Calculated properties

r2SCAN meta-GGA predicts that BaZrP2 (Pmmn) has an E_form of -1.36 eV/atom.
r2SCAN meta-GGA gives nitinol (TiNi) (#141) an E_form of -0.30 eV/atom. Experiment gives TiNi (phase not stated) a formation enthalpy of -67.8 kJ/mol (298 K).
r2SCAN meta-GGA predicts that NiTa24S49 (Cm) has an E_form of -1.17 eV/atom.
HSE06 hybrid DFT predicts that ordered RuGe₀.₇₅Si₀.₂₅ (#146) has an E_form of -0.55 eV/atom.
HSE06+D3 gives NaAs4S6Br (C2/m) an E_form of -0.34 eV/atom.
DFT (PBEsol) predicts that CrSn₆Ge₆Te₁₃ (#1) has an E_form of -0.14 eV/atom.
r2SCAN meta-GGA gives BaTi₃₀Tc₂₈ (#123) an E_form of -0.47 eV/atom.
r2SCAN meta-GGA predicts that ZrWC₂ (#166) has an E_form of -0.47 eV/atom.